First-principles data

tetragonal Ca₂NiIr₃Sb₄ [P-4m2] by r2SCAN → calculated energy gap including spin-orbit interaction 0.00 eV
VCrPt2 [Cmmm] by r2SCAN → calculated energy gap including spin-orbit interaction 0.00 eV
trigonal KCuOsBr₆ [P312] by r²SCAN+rVV10 → calculated energy gap including spin-orbit interaction 0.00 eV
monoclinic Tl₂MnUSe₄ [P2/m] by r²SCAN+rVV10 → calculated energy gap including spin-orbit interaction 0.00 eV